DFT results

crystal, space group, system, theory, result
ScO, Pmmn, -, r2SCAN meta-GGA, "ρ(300 K) for 8 nm × 8 nm wire (r2SCAN, SOC-corrected where applicable) 48.7 μΩ-cm; Drude relaxation time at 300 K 22.5 fs; phonon contribution to the resistivity at 77 K from Ziman's formula with the r2SCAN functional and any spin-orbit coupling (SOC) correction 2.90 μΩ-cm; r2SCAN plasma frequency 2.30 eV; (1/ρ)(dρ/dT) of the phonon-limited resistivity at 300 K in r2SCAN with any SOC correction 0.442 % per K; maximum-to-minimum directional resistivity ratio from r2SCAN with any spin-orbit coupling correction 3.83"
orthorhombic MnNiSi, -, -, r2SCAN meta-GGA, ⟨ε2^inter⟩ (λ = 800–2500 nm) 31.6; mean absorption cross section per unit volume of a small sphere in water at wavelengths from 700 to 1350 nm 4.2 μm² per μm³; mean absorption cross section per unit volume of a small sphere in water at wavelengths from 400 to 700 nm 15.1 μm² per μm³
K2Cd2Ge2O7, P-31m, -, PBE0, magnetic moment 0.00 μB/atom
Zn2PN3, Cmc21, -, r2SCAN+rVV10, fully quasi-harmonic mean linear thermal expansivity at T = 300 K computed with r2SCAN 4.9 ppm/K; fraction of the positive contribution to thermal expansion canceled by modes with negative Grüneisen parameters at 300 K (r2SCAN) 0.00 %; adiabatic temperature rise per unit pressure at 300 K from dispersion-corrected r2SCAN 1.66 K/GPa
CaZn2, "Imma, #74", (011)-oriented surface, r2SCAN meta-GGA, WF 2.76 eV
CdInAlSe4, I-4, -, r2SCANh, theoretical direct gap Eg^dir 2.48 eV; theoretical Eg (with SOC) 2.35 eV; density ρ 4.85 g cm⁻³; energy above the convex hull of competing phases -2 meV per atom
V4SiN3, "P63/mmc, #194", (10-10)-oriented surface, DFT (PBEsol), WF 3.93 eV
Ca2MnAs2, "Ibam, #72", -, HSE06 hybrid DFT, theoretical direct gap Eg^dir 1.92 eV; theoretical Eg (with SOC) 1.84 eV
Nd2Pt3P, "Fmmm, #69", -, "r2SCAN, with independent particles", 365 nm k value of the film 2.32; Re(ñ) of the film at 365 nm 2.31
Hf2CoIn, "P4/mmm, #123", -, r2SCAN meta-GGA, enthalpy of formation -0.26 eV per atom
Ca2GaIrO6, "P21/c, #14", -, HSE06 hybrid DFT, theoretical direct gap Eg^dir 1.48 eV
TaWN, "P4/nmm, #129", -, r2SCAN+rVV10, density ρ 16.99 g cm⁻³; energy above the convex hull of competing phases 70 meV per atom; cohesive energy (E_coh) 8.06 eV per atom; DOS at the Fermi level 0.22 per eV per atom
Ta4AlC2, "Cmcm, #63", -, r2SCAN meta-GGA, density ρ 13.33 g cm⁻³; energy above the convex hull of competing phases 113 meV per atom; cohesive energy (E_coh) 7.76 eV per atom; DOS at the Fermi level 0.35 per eV per atom
MgAl2GeN4, I-42m, "temperature: 300, mass of: Mg, mass: 65.4", "Boltzmann equation in r2SCAN, with Mg's mass set to 65.4", "coherence fraction κC/(κP + κC) at 300 K from r2SCAN BTE calculations with one element's mass modified 0.00 %; Γ_4ph/Γ_total of heat-carrying phonons at 300 K (r2SCAN, BTE, mass of one element changed) 2.0 %; phonon mean free path at 50% cumulative lattice thermal conductivity at 300 K (BTE, r2SCAN, one element's mass changed) 268.4 nm; r2SCAN phonon thermal conductivity in the a direction at 300 K from Boltzmann transport theory with one element's mass artificially altered 85.52 W m⁻¹ K⁻¹; b-axis lattice thermal conductivity at 300 K (BTE, r2SCAN) with the atomic mass of one element changed 85.52 W m⁻¹ K⁻¹; κph ∥ c (300 K, phonon BTE, DFT-r2SCAN, modified mass for one element) 74.07 W m⁻¹ K⁻¹"
Er2Fe3Al, "R-3m, #166", -, r2SCAN meta-GGA, K0 90 GPa
V3W5, "P4/mmm, #123", -, "the bands' velocities (r2SCAN, with PBEsol's spin-orbit correction)", "ωp (r2SCAN + SOC correction, if any) 6.31 eV"